Computed values

With r2SCAN-D4/SMD//B3LYP-D4, we obtain for H3O⁺-mediated hydrolysis of the Si–O bond of the SiO_xN_y model cluster Si(NHSiH3)(OSiH3)(OH)-OSiH3 in water (extra explicit waters: 3, etchant: 1 M, mechanism: associative) (remark: this method missed its lab check; in ωB97M-V/SMD it lies below a neighboring minimum, so is no barrier from that side) a ΔG of TS2 vs. separated reactants (H transfer, 25 °C) of 32.7 kJ/mol.
Calculations on the breaking of the silicon-hydrogen bond in Si(GeH3)2(OH)-H (a molecular model of SiGe) by the F⁻ ion in water (extra explicit waters: 3, etchant: 1 M, mechanism: associative) with ωB97M-V/SMD//B3LYP-D4 (remark: this method missed its lab check; no saddle was found, so a constrained structure stands in for it) yield a ΔG of TS2 vs. separated reactants (Si–H cleavage, 25 °C) of 88.0 kJ/mol.